Calculated properties

At the LDA level, rock-salt zirconium nitride(1 1 0) surface (space group Fm-3m) (11.4 Å film) shows a specific surface energy of 3.13 J/m^2.
According to r²SCAN, AlPdLi2(1 1 0) surface (space group F-43m) (6.5 Å film) (remark: doubtful: it includes the strain energy of another functional's geometry) has a specific surface energy of 1.02 J/m^2.
At the r²SCAN level, PtTiSi(0 1 0) surface (space group Pnma) (7.6 Å film) (remark: doubtful: it includes the strain energy of another functional's geometry) shows a specific surface energy of 2.41 J/m^2.
At the PBE+D3(BJ) level, ordered Sn0.5Ge0.5O2(0 0 1) surface (space group P-42_1m) (12.2 Å film) shows a specific surface energy of 2.41 J/m^2.
According to PBE, the (100) surface of Co2GeSi (space group P21) (13.5 Å film) (remark: doubtful: it includes the strain energy of another functional's geometry) has a specific surface energy of 1.41 J/m^2.
According to PBE, α-cristobalite silica(1 0 0) surface (space group P4_12_12) (10.2 Å film) has a specific surface energy of 1.89 J/m^2. When SiO2 (amorphous) is measured, the mean surface energy is 0.27 J/m² (surface enthalpy).
According to PBE, the (0001) surface of C40 CrSi2 (space group P6222) (10.6 Å film) (remark: doubtful) has a specific surface energy of 1.90 J/m^2.
At the r²SCAN level, Al3PAs2(11-20) surface (space group P3m1) (4.0 Å film) (remark: doubtful: it includes the strain energy of another functional's geometry) shows a specific surface energy of 0.72 J/m^2.
According to SevenNet-0 (machine-learned potential), B2 cobalt aluminide(1 1 0) surface (space group Pm-3m) (10.0 Å film) has a specific surface energy of 2.02 J/m^2.
At the LDA level, rock-salt lead selenide(1 1 0) surface (space group Fm-3m) (17.4 Å film) shows a specific surface energy of 0.51 J/m^2.
According to PBE, K6Cl5Br(1 1 0) surface (space group P2/m) (7.9 Å film) has a specific surface energy of 0.36 J/m^2.
According to WC, antifluorite sodium oxide(1 1 1) surface (9.6 Å film) (remark: doubtful: it includes the strain energy of another functional's geometry) has a specific surface energy of 0.36 J/m^2.